DFT results

| Compound | Space group | Theory | Remark | Result |
|---|---|---|---|---|
| Th-Pa-Pt compound ThPaPt2 | P2_1/c | r²SCAN | - | degree of current spin polarization (negative when minority-spin dominated) 0.0 %; minimum plasma frequency over all directions 1.99 eV; largest plasma energy ħω_p along any direction 2.87 eV; resistivity × mean free path (ρλ) 18.6 10⁻¹⁶ Ω m²; resistivity times electron mean free path along the axis where the product is smallest 15.6 10⁻¹⁶ Ω m²; resistivity times electron mean free path along the axis where the product is largest 29.6 10⁻¹⁶ Ω m² |
| cadmium indium gallium sulfide (CdInGaS4) | R3m | a calculation of effective masses (r2SCAN on HSE06+D3's structure, without spin-orbit coupling) | or more | hole effective mass in the heaviest direction 50 m0 |
| mazorite (Ba3(PO4)2) | - | r²SCAN | - | net spin moment 0.00 μ_B/atom |
| potassium copper thorium sulfide (K2Cu2ThS4) | C2/m | r²SCAN | - | ΔEf -1.43 eV atom⁻¹ |